DFT results

When Co on B's site in BN in F-43m (charge +1, spin 1/2, about Cs symmetry, nucleus: B with 4 N at 1.55 to 1.56 Å, 2.65 Å from the atom with the most spin, mean of 2 alike) is calculated with HSE06 (remark: in a test radical the isotropic part was over 25% off the all-electron value), the isotropic ¹¹B hyperfine coupling a is 6.61 MHz and the axial ¹¹B hyperfine coupling b (A∥ = a + 2b) is 1.36 MHz.